{"formula": "AgK2", "sg": "I4/mcm", "xc": "r2SCAN", "magnetic moment [μ_B/atom]": 0.00}
{"formula": "CaFe3O12Ti4", "sg": "R3", "xc": "HSE06", "remark": "the magnetic order is undecided", "magnetic moment [μ_B/atom]": 0.60}
{"formula": "LiNbO3-type O3TiZn", "xc": "r2SCAN+rVV10", "magnetic moment [μ_B/atom]": 0.00}
{"formula": "AlGaMn2Si2", "sg": "P4mm", "xc": "r2SCAN", "magnetic moment [μ_B/atom]": 0.00}
{"formula": "O16Sc11Ti", "sg": "I4/mmm", "xc": "r2SCAN", "remark": "the magnetic order is undecided", "magnetic moment [μ_B/atom]": 0.01}
{"formula": "PdGeO4", "sg": "Cmmm", "xc": "r2SCAN", "magnetic moment [μ_B/atom]": 0.00}
{"formula": "Hg8Mo3O13", "sg": "P2/c", "xc": "r2SCAN+rVV10", "magnetic moment [μ_B/atom]": 0.00}
{"formula": "B6LiSi11", "sg": "Cmce", "xc": "r2SCAN", "magnetic moment [μ_B/atom]": 0.00}
{"formula": "Tl4CdNb2O8", "sg": "C2/m", "xc": "HSE06", "magnetic moment [μ_B/atom]": 0.00}
{"formula": "FeO8SbTi2", "sg": "C2/m", "xc": "r2SCAN+U", "magnetic moment [μ_B/atom]": 0.00}
{"formula": "NbV2", "sg": "Fd-3m", "xc": "revTPSS", "magnetic moment [μ_B/atom]": 0.00}
{"formula": "O8SnV3", "sg": "P1", "xc": "r2SCAN+U", "magnetic moment [μ_B/atom]": 0.25}
{"formula": "Br2Cs2F4Sn", "sg": "I4/mmm", "xc": "r2SCAN", "magnetic moment [μ_B/atom]": 0.00}
{"formula": "AgRuO4", "sg": "I41/a", "xc": "r2SCAN", "magnetic moment [μ_B/atom]": 0.04}
{"formula": "Be3Br8Hg", "sg": "Cc", "xc": "r2SCAN", "magnetic moment [μ_B/atom]": 0.00}
{"formula": "Fe6GeKSe6Te2", "sg": "Imm2", "xc": "r2SCAN", "magnetic moment [μ_B/atom]": 0.00}